Q: What does DFT (PBE) give for α-Si3N4 (P31c) (-2.4% biaxial strain in the (10-10) plane)?
A: The average in-plane stress (tensile positive) is -11.58 GPa.

Q: What does PBE+D3 give for In3SbBi2 (Pmm2) (+2% (001) biaxial strain)?
A: The average in-plane stress (tensile positive) is 1.156 GPa.

Q: What does DFT (PBEsol) give for Y2TaNbO8 (C2) (+2.4% biaxial strain parallel to (010), zero out-of-plane strain)?
A: The average in-plane stress (tensile positive) is 8.988 GPa.

Q: What does DFT (PBE) give for Fe2CoNi (P4/mmm) (-1% biaxial strain in the (001) plane) (remark: doubtful)?
A: The average in-plane stress (tensile positive) is -1.140 GPa.

Q: What does DFT (PBEsol) give for CoAg2Cu (P2/m) (+0.8% biaxial strain in the (010) plane) (remark: doubtful)?
A: The average in-plane stress (tensile positive) is 1.907 GPa.

Q: What does DFT (PBEsol) give for Pt2ZnAg (P4/mmm) (-3% (001) biaxial strain)?
A: The average in-plane stress (tensile positive) is -6.578 GPa.

Task: estimate the DFT (PBE) result for RbAlO2 (Fd-3m) (+1.5% (110) biaxial strain).
Answer: average in-plane stress (tensile positive) 2.731 GPa

Task: estimate the DFT (PBE) result for SbIn2Bi3 (P-6m2) (-1.5% biaxial strain in the (10-10) plane).
Answer: average in-plane stress (tensile positive) -0.260 GPa

Task: estimate the DFT (r2SCAN) result for NaPO3 (R-3c) (-3% (0001) biaxial strain).
Answer: average in-plane stress (tensile positive) -2.976 GPa

Task: estimate the DFT (PBE) result for CdSb (Pbca) (-3% biaxial strain in the (010) plane).
Answer: average in-plane stress (tensile positive) -1.803 GPa

Task: estimate the DFT (PBE) result for RuCo2Cu (Cm) (+3% biaxial strain parallel to (100), zero out-of-plane strain) (remark: doubtful).
Answer: average in-plane stress (tensile positive) 12.77 GPa

Task: estimate the DFT (PBEsol) result for Sn2GeSi3N8 (Pm) (-3% biaxial strain in the (001) plane, other dimensions held).
Answer: average in-plane stress (tensile positive) -10.80 GPa